{"formula": "TiO₂:Al,F (rutile, 1 Al_Ti + 1 F_O in 8 f.u.)", "case": "most stable candidate in the search, (101) layer of P1 symmetry locked in plane to the SnO₂ lattice", "xc": "PBEsol", "remark": "not checked against measurements; for one orientation of the dopants", "lowest Γ-point optical phonon frequency (24-atom cell, no LO-TO splitting) [cm-1]": 59, "highest optic-mode wavenumber at the Brillouin-zone centre (cell of 24 atoms, LO–TO splitting omitted) [cm-1]": 792}
{"formula": "rutile TiO2 with 2 B for Ti and 1 O vacancy in 8 formula units", "case": "lowest arrangement found, stress-free, space group P1", "xc": "PBEsol", "remark": "not checked against measurements; the rutile cell is probably only metastable", "lowest Γ-point optical phonon frequency (23-atom cell, no LO-TO splitting) [cm-1]": 111, "highest optic-mode wavenumber at the Brillouin-zone centre (cell of 23 atoms, LO–TO splitting omitted) [cm-1]": 1271}
{"formula": "Ge-substituted rutile TiO₂ (1 Ge_Ti per 8-f.u. cell)", "case": "coherent (101) epilayer on RuO₂ substrate, SG P1̄", "xc": "PBEsol", "remark": "not checked against measurements", "lowest Γ-point optical phonon frequency (24-atom cell, no LO-TO splitting) [cm-1]": 66, "highest optic-mode wavenumber at the Brillouin-zone centre (cell of 24 atoms, LO–TO splitting omitted) [cm-1]": 814}
{"formula": "anatase TiO₂ co-doped with 1 Ga substituting for Ti and 1 interstitial Li per 16 formula units", "case": "lowest-energy configuration found, zero stress, space group C2", "xc": "PBEsol", "remark": "not checked against measurements", "lowest Γ-point optical phonon frequency (49-atom cell, no LO-TO splitting) [cm-1]": 68, "highest optic-mode wavenumber at the Brillouin-zone centre (cell of 49 atoms, LO–TO splitting omitted) [cm-1]": 802}
{"formula": "perovskite compound LaAlO₃", "case": "(001) film, +3% epitaxial strain, Imma phase", "xc": "PBEsol", "remark": "not checked against measurements", "lowest Γ-point optical phonon frequency (20-atom cell, no LO-TO splitting) [cm-1]": 41, "highest optic-mode wavenumber at the Brillouin-zone centre (cell of 20 atoms, LO–TO splitting omitted) [cm-1]": 722}
{"formula": "TiO₂ in the rutile structure", "case": "(001) film, +1% epitaxial strain, I212121 structure", "xc": "PBEsol", "remark": "not checked against measurements; its symmetry isn't settled; a negative frequency is imaginary", "lowest Γ-point optical phonon frequency (24-atom cell, no LO-TO splitting) [cm-1]": -7, "highest optic-mode wavenumber at the Brillouin-zone centre (cell of 24 atoms, LO–TO splitting omitted) [cm-1]": 782}
{"formula": "perovskite-phase SrTiO₃ with Ti and O vacancies (1 and 2, respectively, per 8 formula units)", "case": "lowest-energy configuration found, zero stress, space group P1", "xc": "PBEsol", "remark": "not checked against measurements", "lowest Γ-point optical phonon frequency (37-atom cell, no LO-TO splitting) [cm-1]": 41, "highest optic-mode wavenumber at the Brillouin-zone centre (cell of 37 atoms, LO–TO splitting omitted) [cm-1]": 856}
{"formula": "perovskite SrHfO3 with 2 Ba for Sr in 8 formula units", "case": "one quasi-random cell, stress-free, space group P21/m", "xc": "PBEsol", "remark": "not checked against measurements", "lowest Γ-point optical phonon frequency (40-atom cell, no LO-TO splitting) [cm-1]": 63, "highest optic-mode wavenumber at the Brillouin-zone centre (cell of 40 atoms, LO–TO splitting omitted) [cm-1]": 814}
{"formula": "Al-substituted rutile TiO₂ (8-f.u. supercell, 2 Al_Ti, 1 oxygen vacancy)", "case": "(001) film, biaxial strain ε = 0%, minimum-energy configuration among those sampled, Cm space group", "xc": "PBEsol", "remark": "not checked against measurements", "lowest Γ-point optical phonon frequency (23-atom cell, no LO-TO splitting) [cm-1]": 93, "highest optic-mode wavenumber at the Brillouin-zone centre (cell of 23 atoms, LO–TO splitting omitted) [cm-1]": 851}
{"formula": "SrTiO₃ (perovskite, 4 f.u. cell, 1 Ba in place of Sr)", "case": "(110) film clamped to the lattice of SrRuO3, space group Pm", "xc": "PBEsol", "remark": "not checked against measurements; functionals give different space groups; for one orientation of the dopants", "lowest Γ-point optical phonon frequency (20-atom cell, no LO-TO splitting) [cm-1]": 40, "highest optic-mode wavenumber at the Brillouin-zone centre (cell of 20 atoms, LO–TO splitting omitted) [cm-1]": 819}
{"formula": "a (111) superlattice of perovskite SrTiO3 and CaZrO3", "case": "3 and 1 cation planes in turn, stress-free, space group R3", "xc": "PBEsol", "remark": "not checked against measurements", "lowest Γ-point optical phonon frequency (40-atom cell, no LO-TO splitting) [cm-1]": 75, "highest optic-mode wavenumber at the Brillouin-zone centre (cell of 40 atoms, LO–TO splitting omitted) [cm-1]": 825}
{"formula": "perovskite compound SrSnO₃", "case": "film orientation: (001), biaxial strain: -3%, SG: I4/mcm", "xc": "PBEsol", "remark": "not checked against measurements; its symmetry isn't settled", "lowest Γ-point optical phonon frequency (20-atom cell, no LO-TO splitting) [cm-1]": 24, "highest optic-mode wavenumber at the Brillouin-zone centre (cell of 20 atoms, LO–TO splitting omitted) [cm-1]": 763}
{"formula": "TiO₂ in the rutile structure", "case": "(100) film clamped to the lattice of SnO2, space group Pnn2", "xc": "PBEsol", "remark": "not checked against measurements", "lowest Γ-point optical phonon frequency (24-atom cell, no LO-TO splitting) [cm-1]": 52, "highest optic-mode wavenumber at the Brillouin-zone centre (cell of 24 atoms, LO–TO splitting omitted) [cm-1]": 838}
{"formula": "Ruddlesden-Popper phase Ba₂ZrO₄", "case": "film orientation: (001), biaxial strain: +2%, SG: P42/ncm", "xc": "PBEsol", "remark": "not checked against measurements", "lowest Γ-point optical phonon frequency (28-atom cell, no LO-TO splitting) [cm-1]": 51, "highest optic-mode wavenumber at the Brillouin-zone centre (cell of 28 atoms, LO–TO splitting omitted) [cm-1]": 709}
{"formula": "Ruddlesden-Popper Sr5Ti4O13", "case": "(001) film at -3% biaxial strain, space group Ccce", "xc": "PBEsol", "remark": "not checked against measurements", "lowest Γ-point optical phonon frequency (44-atom cell, no LO-TO splitting) [cm-1]": 65, "highest optic-mode wavenumber at the Brillouin-zone centre (cell of 44 atoms, LO–TO splitting omitted) [cm-1]": 865}
{"formula": "perovskite compound SrTiO₃", "case": "film orientation: (111), biaxial strain: -2%, SG: P1̄", "xc": "PBEsol", "remark": "not checked against measurements", "lowest Γ-point optical phonon frequency (20-atom cell, no LO-TO splitting) [cm-1]": 42, "highest optic-mode wavenumber at the Brillouin-zone centre (cell of 20 atoms, LO–TO splitting omitted) [cm-1]": 845}